Simulation summary

* MnRu (space group Pmma): AM05 DOS within ~0.4 eV of E_F 1.077 states/eV per atom
* MnCr2Te4 (space group P-1): DFT (r2SCAN) average volume per atom 25.5 Å³/atom
* Nb3Rh (space group Pm-3n), +1% biaxial strain in the (111) plane: MACE-MPA-0 (machine-learned potential) softest optical mode frequency at q = 0 (negative if unstable) 99.69 cm-1
* ordered Hg0.5Cd0.5S (space group Cm), on the lattice of HgZnS2: r2SCAN+rVV10 (remark: doubtful: a control may not isolate what it is meant to, or may not be quite as described) computed electronic band gap 1.11 eV